Computed values

r2SCAN ΔSCF on r2SCAN+rVV10 geometries gives an N atom (in C6H18N3Zr; bonded to 2 C and Zr; one of 3 alike) of the adsorbed product of the step O-H* + Zr(NMe2)4 → O-Zr(NMe2)3* + HNMe2 on amorphous HfO<sub>2</sub> with 6.7 OH groups/nm² (coverage 0.84 × 10¹⁴ cm⁻²) (remark: its lab check passed, but had no case like this; one small patch, and a learned potential made the glass; the product may have lower forms) a core-level N 1s binding energy (from the vacuum level of the adsorbate-free surface, calibrated to one measured line) of 401.83 eV.

r2SCAN+rVV10//rev-vdW-DF2 predicts that cyclo-CCH<sub>2</sub>CH<sub>2</sub>CHCCH<sub>2</sub>CHCH adsorbed on Rh(100) (remark: the same calculation in rev-vdW-DF2 missed its lab check) has a formation energy (against CH4(g) and H2(g)) of 6.83 eV.

r2SCAN+rVV10 with HSE06 band edges predicts that interstitial B in BiSbTe3 (space group P2/m) (an ordered alloy) (remark: a charge may not be stable; a lower state may be missing; a further charge may be stable; this method missed its lab check) has a highest stable charge of 3 e.

DFT-r2SCAN predicts that an O atom (bonded to 3 In and 1 Ga; 2.84 Å from the defect) at an O vacancy (charge +2; the missing O was bonded to 2 In, 1 Ga and 1 Zn; nearest metals In at 2.1 Å, Ga at 2.2 Å, In at 2.3 Å, Zn at 2.6 Å and In at 3.2 Å) in non-crystalline In–Ga–Zn oxide with [In]:[Ga]:[Zn] = 2:3:1 (remark: not checked against measurements; a learned potential made the glass; without the cell's charged background, about 0.2 eV higher per unit of positive charge; with the core hole its sign may differ) has an initial-state O 1s binding-energy shift (relative to its element's mean in the defect-free film) of 1.24 eV and an initial-state O 1s binding-energy shift (relative to the same atom without the defect) of 0.25 eV.

r2SCAN with semicore states predicts that an In atom (bonded to 6 O at 2.14 to 2.30 Å) in a-InGaO (In:Ga = 3:1) (non-defective cell, melt-quench realization 5) (remark: such values missed their lab check, which had only other elements; a learned potential made the glass; the sign means little, as η is near 1) has a quadrupole coupling C_Q of ¹¹⁵In of 192 MHz.

DFT-r2SCAN predicts that Pd<sub>2</sub>Si (space group P-62m) (structure type Fe<sub>2</sub>P, shear plane (01-10), shear direction [0001], other σ<sub>ij</sub> = 0) (remark: past the first instability in r2SCAN) has a stiffness of the softest long-wavelength acoustic wave (at 10.5% shear strain) of -39.3 GPa and a stiffness of the softest long-wavelength acoustic wave (at 15.8% shear strain) of -136.2 GPa.

B3LYP-D4/C-PCM gives the fourth intermediate in the aqueous cleavage of the Si-O bond of Si(NH2)3-OSiH3 (a cluster model of silicon oxynitride) by HF with H3PO4 (3 further explicit waters, etchant at 1 mol/L, its parts already together, associative path; at this point: adduct) a Si-O distance (bond to the leaving group) of 1.713 Å, a Si-F distance (new bond) of 1.709 Å and an angle between the new bond and the bond to the leaving group of 93 degrees.

DD-r2SCAN gives Pt on Mg's site in MgO (space group Fm-3m) (net spin 2 μB at charge 0 and 1 μB at charge -1) (remark: such values missed their lab check) an emission width at 0 K (electron capture at charge 0) of 0.70 eV and an emission width at 0 K (hole capture at charge -1) of 0.71 eV.

r2SCAN+rVV10 gives the band of the O-H stretch of OH bonded to Si (one mode per cell) at the reacting site before the step Zn-O-H* + HfCl4 → Zn-O-HfCl3* + HCl (earlier: ZnMe2 binds at O-H and loses Me as CH4, then H2O replaces the grafted group's Me with OH, releasing CH4) on α-cristobalite SiO2(101) with 4.9 single silanols per nm² (1.6 nm² cell) (remark: not checked against measurements) an infrared intensity (per cell, field normal to the surface) of 6.1 km/mol.

r2SCAN+rVV10 predicts that Ti_2/β-Si<sub>3</sub>N<sub>4</sub>(10-10), NH<sub>2</sub> density 4.5 nm⁻², NH density 4.5 nm⁻² (unreacted with the surface) (remark: this method missed its lab check; may include a change of the surface itself; rests on an intact structure that is metastable against reacting with the surface; the flat form isn't level) has an energy of the heaped or upright form less the flat-lying form of 0.14 eV.

DFT-HSE06 predicts that a defect pair of Al incorporated on the B sublattice and Be incorporated on the B sublattice in h-BN (space group P6<sub>3</sub>/mmc) (at the measured lattice, charge 0, spin 1/2, about C1 symmetry, nucleus: N with 3 B at 1.43 to 1.47 Å, 2.4 Å from the atom with the most spin) has a principal ¹⁴N hyperfine value (smallest in size) of 2.13 MHz, a principal ¹⁴N hyperfine value (middle in size) of 2.53 MHz, a principal ¹⁴N hyperfine value (largest in size) of 10.3 MHz and a core-polarization part of the isotropic ¹⁴N hyperfine coupling of -2.54 MHz.

PW6B95-D3(BJ)//ωB97X-D3(BJ) predicts that the gas-phase reaction WBr4F + HF → WBr3F2 + HBr (remark: the same calculation in ωB97M-V missed its lab check on transition metals' reaction enthalpies; strong spin-orbit coupling is left out) has a reaction enthalpy at 298 K of -8.3 kJ/mol.

ωB97M-V/C-PCM//B3LYP-D4 gives OH⁻-mediated Ta–O bond scission in the Ta<sub>2</sub>O<sub>5</sub> model cluster TaO(OH)<sub>2</sub>-OTaO(OH)<sub>2</sub> in water (+1 explicit H2O, [etchant] = 1 M, hydrolytic route) (remark: this method missed its lab check; the change with temperature is unreliable; the metal has fewer neighbors than in many solids, so may react far more easily than its film; the metal may hold too few waters; with so few waters the barrier may be far off; ωB97M-V's barriers on metals are below measured ones; forms with a further bridge, which can be much lower, were left out) a log10 of the Eyring rate per bond in s⁻¹ (80 °C, 1 mol/L of etchant) of 2.8.

RPBE//r2SCAN+rVV10 predicts that the reaction La* + 3 Cl* + 3 Hdmae(g) → La vacancy + La(dmae)3(g) + 3 HCl(g) (dmae = 2-dimethylaminoethoxide) at a top La atom (originally bonded to 8 Cl) on LaCl<sub>3</sub>(10-10) (in-plane supercell area: 1.96 nm2) (remark: r2SCAN+rVV10 missed its lab check on which materials etch) has an overall reaction energy per atom removed of 3.53 eV.

optB88-vdW on rev-vdW-DF2 geometries predicts that an ordered monolayer of the thiol C12H10S (R-SH → RS* + H*, R = biphenyl-4-yl, H* on a surface anion) on uncoated wurtzite-phase ZnO (10-10) (remark: not checked against measurements; a small difference, which magnifies errors) has a reaction energy per added molecule (on going from 2.39 to 2.98 per nm², negative if favourable) of -3.3 eV and a reaction energy per added molecule (on going from 2.98 to 3.98 per nm², negative if favourable) of -2.5 eV.

r2SCAN-D4/SMD//B3LYP-D4 predicts that the aqueous-phase attack of the OH⁻ ion that cleaves the Si–N bond of SiF<sub>3</sub>-N(SiH<sub>3</sub>)<sub>2</sub> (a cluster representing silicon nitride) (with 6 extra explicit solvent waters and 1 molar etchant, a second alternative (associative) to the lowest-lying pathway found) (remark: this method missed its lab check; rough, as a constrained structure stands in for a saddle; ωB97M-V's Si-N barriers are far below those from measured etch rates) has a Gibbs energy barrier at 25 °C (largest rise from the reactants or any minimum reached first) of 63.5 kJ/mol.